Computed values

We ran r²SCAN on W2MoAl8 [C2/m, No. 12] (remark: doubtful: the average over energy may be far from the value at the Fermi level itself, and can even change the other way) and found that its density of states within about 0.4 eV of the Fermi energy is 0.189 states/eV per atom.

When the K4AgCl5(100) surface [I4, No. 79] (4.8-Å-thick slab) is calculated with r²SCAN, the theoretical Eg^dir is 4.017 eV.

When the Mg5Pt3(101) surface [I4/mcm, No. 140] (9.4-Å-thick slab) is calculated with N12 (remark: doubtful: it includes the strain energy of another functional's geometry), the surface energy γ is 1.19 J m⁻².

We ran r²SCAN+rVV10 on a neutral Zr-on-Al antisite in Zr3PdCu2Al3 [P31m, No. 157] (27-atom host supercell) and found that its density of states within about 0.4 eV of the Fermi energy is 0.552 states/eV per atom.